DFT results

According to LAK on r2SCAN geometries, a Ga atom (bonded to 4 O; 3.25 Å from the defect) at an O vacancy holding one H (charge -1; as H on metal; the missing O was bonded to 1 In and 3 Zn; nearest metals Zn at 1.7 Å, Zn at 1.9 Å, Zn at 2.6 Å, In at 3.1 Å and Ga at 3.3 Å) in glassy InGaZnO4 (remark: such values missed their lab check; a learned potential made the glass; metals trap two of the electrons, and in HSE06 such forms are almost never as stable as charge +1) has a quadrupole coupling C_Q of ⁷¹Ga of 29.2 MHz.

According to LAK on r2SCAN geometries, a Ga atom (bonded to 5 O; 3.62 Å from the defect) at interstitial H (charge +1; as a hydroxyl; nearest metals Ga at 2.5 Å, Ga at 2.5 Å, Ga at 2.7 Å, Ga at 3.3 Å and Ga at 3.5 Å) in amorphous oxide of In and Ga in the atomic ratio 1:2 (remark: such values missed their lab check; a learned potential made the glass) has a quadrupole coupling C_Q of ⁷¹Ga of -16.4 MHz.